With OFR2, we obtain for the D0a MoNi3(001) surface (13.2 Å film) (remark: doubtful: it includes the strain energy of another functional's geometry) a surface formation energy of 2.91 J/m².

With r2SCAN meta-GGA, we obtain for the Cu1 V3(010) surface (Cmmm) (5.8 Å film) a surface formation energy of 2.50 J/m².